DFT results

Compound, System, Functional, Remark, Energy above the polar orthorhombic phase (Pca2_1) [meV per formula unit]
"HfO₂ (Pbcn, SG 60) with zirconium at 50% of cation sites", "cell and ions relaxed to zero stress, single Hf₁₆Zr₁₆O₆₄ SQS cell", PBEsol, not checked against measurements, 85.9
"Cr-substituted Pbca Hf₀.₅Zr₀.₅O₂ (antipolar orthorhombic), Cr/(all cations) = 6.25%, compensating O vacancy site fraction = 1.56%", "cell and ions relaxed to zero stress, single Hf₁₅Zr₁₅Cr₂O₆₃ SQS cell", PBEsol, not checked against measurements, -6.2
antipolar orthorhombic (Pbca) HfO2 with Si on 6.25% of the cation sites and uncompensated vacancies on 3.12% of the O sites, "stress-free, one quasi-random Hf30Si2O62 cell", r2SCAN+rVV10, not checked against measurements, 4.1
antipolar orthorhombic Pbca HfO₂ with a cerium cation fraction of 12.5%, "cell and ions relaxed to zero stress, single Hf₂₈Ce₄O₆₄ SQS cell", LDA, not checked against measurements, -7.7
"non-polar orthorhombic (Pbcn) HfO2 with Sr on 6.25% of the cation sites and compensating vacancies on 3.12% of the O sites, with the dopants filling adjacent cation planes in turn, normal to the polar phase's b axis", "stress-free, Hf30Sr2O62 cell", r2SCAN+rVV10, not checked against measurements, 108.0
tetragonal P42/nmc Hf₀.₅Zr₀.₅O₂ co-doped with Sc on 6.25% of cation sites and F on 3.12% of anion sites, "cell and ions relaxed to zero stress, single Hf₁₅Zr₁₅Sc₂O₆₂F₂ SQS cell", LDA, the same calculation in r2SCAN+rVV10 missed its lab check, 43.6
t-ZrO₂ (space group P42/nmc) co-doped with 6.25% Gd and 6.25% Ga on cation sites plus 3.12% compensating V_O per O site, "cell and ions relaxed to zero stress, single Zr₂₈Gd₂Ga₂O₆₂ SQS cell", r2SCAN, the same calculation in r2SCAN+rVV10 missed its lab check, -26.6
monoclinic P21/c ZrO₂ with 12.5% of the cation sites substituted by Mo and 6.25% left vacant for charge compensation, "cell and ions relaxed to zero stress, single Zr₂₆Mo₄O₆₄ SQS cell", r2SCAN, not checked against measurements, -46.4